| compound | symmetry | case | method | ionization potential (IP) [eV] |
|---|---|---|---|---|
| beryllium tin antimonide (BeSnSb2) | I-42d | (1 1 0) surface plane, 10.7 Å film | r²SCAN | 4.74 |